Calculated properties

compound & symmetry & method & remark & result \\
\hline
ZnIrF6 & P-31c, No. 163 & r²SCAN & - & calculated band gap with spin-orbit coupling 0.70 eV \\
Na2ErBiS4 & P2/m, No. 10 & HSE06 & 4f levels left out & calculated band gap with spin-orbit coupling 2.23 eV; calculated least direct gap with spin-orbit coupling 2.35 eV \\